At the revPBE+D3(BJ) level, AlGaInSbAs2 in C2 (remark: doubtful: it includes the strain energy of another functional's geometry) shows a mixing enthalpy with respect to Imm2 InGaAlSb3 and Imm2 InGaAlAs3 of 10.23 meV/atom.